Calculated properties

Ga₅Ag₁₃ (Pm, #6); DFT (r2SCAN); Bader volume averaged over Ag sites: 17.5 Å3; Bader volume averaged over Ga sites: 15.2 Å3
AgZr₂Mg (P4mm, #99); DFT (r2SCAN); Bader volume averaged over Mg sites: 9.4 Å3; Bader volume averaged over Zr sites: 23.0 Å3; Bader volume averaged over Ag sites: 28.2 Å3
Al₂TiSc (P4/mmm, #123); DFT (r2SCAN); Bader volume averaged over Sc sites: 11.9 Å3; Bader volume averaged over Ti sites: 14.5 Å3; Bader volume averaged over Al sites: 22.5 Å3
Ga₄V₂Y (I4/mmm, #139); DFT (r2SCAN); Bader volume averaged over Y sites: 15.1 Å3; Bader volume averaged over V sites: 12.9 Å3; Bader volume averaged over Ga sites: 18.8 Å3
RhSrN (P4₂/mmc, #131); DFT (r2SCAN); Bader volume averaged over Sr sites: 17.6 Å3; Bader volume averaged over Rh sites: 24.5 Å3; Bader volume averaged over N sites: 13.1 Å3
Cu₄Y₃La (P4/mmm, #123); DFT (r2SCAN); Bader volume averaged over La sites: 23.3 Å3; Bader volume averaged over Y sites: 17.0 Å3; Bader volume averaged over Cu sites: 24.7 Å3
ZrAu9 (C2/m); DFT (r2SCAN); Bader volume averaged over Zr sites: 12.7 Å3; Bader volume averaged over Au sites: 18.4 Å3
CrAl₂InSe₆ (C2/c, #15); DFT (r2SCAN); Bader volume averaged over In sites: 16.7 Å3; Bader volume averaged over Al sites: 6.3 Å3; Bader volume averaged over Cr sites: 11.3 Å3; Bader volume averaged over Se sites: 32.6 Å3
Sr₂RbCsAs₂ (P4mm, #99); r2SCAN+rVV10; Bader volume averaged over Cs sites: 44.5 Å3; Bader volume averaged over Rb sites: 35.0 Å3; Bader volume averaged over Sr sites: 22.3 Å3; Bader volume averaged over As sites: 56.5 Å3
Mg₆Sr₆Ba (Immm, #71); DFT (r2SCAN); Bader volume averaged over Ba sites: 41.6 Å3; Bader volume averaged over Sr sites: 29.7 Å3; Bader volume averaged over Mg sites: 50.0 Å3
Pd₄YSi (Cmmm, #65); DFT (r2SCAN); Bader volume averaged over Y sites: 15.2 Å3; Bader volume averaged over Pd sites: 18.2 Å3; Bader volume averaged over Si sites: 13.6 Å3
BiAu₄Y (P6/mmm, #191); DFT (r2SCAN); Bader volume averaged over Y sites: 14.5 Å3; Bader volume averaged over Au sites: 22.5 Å3; Bader volume averaged over Bi sites: 24.6 Å3
GaZr₄P (P4/mcc, #124); DFT (r2SCAN); Bader volume averaged over Zr sites: 18.5 Å3; Bader volume averaged over Ga sites: 21.6 Å3; Bader volume averaged over P sites: 20.4 Å3
BiPbRb (Imm2, #44); r2SCAN+rVV10; Bader volume averaged over Rb sites: 29.8 Å3; Bader volume averaged over Pb sites: 38.4 Å3; Bader volume averaged over Bi sites: 43.6 Å3
In₂NaF₇ (Cmmm, #65); DFT (r2SCAN); Bader volume averaged over Na sites: 11.2 Å3; Bader volume averaged over In sites: 10.5 Å3; Bader volume averaged over F sites: 15.6 Å3
SnMgTeO₆ (P3̄1c, #163); DFT (r2SCAN); Bader volume averaged over Mg sites: 5.2 Å3; Bader volume averaged over Sn sites: 9.9 Å3; Bader volume averaged over Te sites: 8.4 Å3; Bader volume averaged over O sites: 13.7 Å3